Q: What does PET-OMat-S (machine-learned potential) give for rhombohedral InAlO3 (R3m)?
A: The elastic constant C44 is 102.3 GPa, the Poisson's ratio (Hill average) is 0.294, the longitudinal speed of sound in a polycrystal is 7.279 km/s, the transverse speed of sound in a polycrystal is 3.928 km/s and the elastic Debye temperature is 582.8 K.

Task: estimate the LDA result for trigonal Cs2PbF6 (P-3m1) (at 1.5 GPa).
Answer: calculated smallest direct gap 3.937 eV